When Ag4Zn (space group C2/m) is calculated with DFT (r2SCAN), the volume per atom is 16.6 A^3/atom.

When the Nb_Sn defect (next to 4 S and 2 Te) in a sheet of Sn2S3Te (1 in 12) is calculated with N12 (remark: doubtful: it includes the strain energy of another functional's geometry), the substitution energy is -0.76 eV.

When RbLi2BiCl6 (11-20) (space group R-3, no. 148) (9.9 Å film) is calculated with DFT-PBEsol (remark: doubtful: the cell's symmetry or starting geometry may have kept it from a lower structure), the ionization energy is 6.99 eV.

We ran hybrid DFT (HSE06) on Ga6NP2As3 (space group C2, no. 5) and found that its calculated max. energy gap near E_F is 1.203 eV and its calculated occupied-unoccupied gap is 1.203 eV.

We ran hybrid DFT (HSE06) on the P_Si defect (site 3 of 5) in SiGe (space group Pmm2, no. 25) (1 in 16) (remark: doubtful: it includes the strain energy of another functional's geometry) and found that its substitution energy is 0.69 eV.

When Ti2CuAl3 (space group P3m1) is calculated with EAM (force field), the G_Hill is 26.11 GPa, the Young's modulus E in the Hill approximation is 70.39 GPa, the C11 is 126.9 GPa, the C12 is 70.64 GPa, the C13 is 44.55 GPa and the C33 is 124.3 GPa.

We ran WC on the Ru_Mg defect in chalcopyrite MgSiP2 (1 in 10) and found that its total spin magnetic moment of the cell is 2 Bohr magnetons and its max. atomic spin moment m_s is 0.994 Bohr magnetons.

When MgHg4SeTe4 (010) (space group Imm2, no. 44) (6.8 Å film) is calculated with DFT-PBEsol, the calculated VBM–CBM gap is 0.58 eV.

When a (100)-oriented slab of SrPd2Si2 (about 8 Å thick, with Cu for the outermost Pd) is calculated with hybrid DFT (HSE06), the E_vac − E_F is 3.81 eV.

We ran DFT (r2SCAN) on VNi6Ge6 (space group P6/mmm) and found that its formation energy is -0.22 eV per atom.

We ran hybrid DFT (HSE06) on the (110) surface of YZr4Ru5 (space group P4/mmm) (9.2 Å film) and found that its E_vac − E_F is 4.08 eV.

We ran r²SCAN+D3(BJ)-ATM+SOC on the neutral Y_Ir defect in Y2Ir3Ga (space group P6_3/mmc, no. 194) (36-atom cell, from the pure elements) (remark: doubtful: it includes the strain energy of another functional's geometry) and found that its formation enthalpy is 2.32 eV.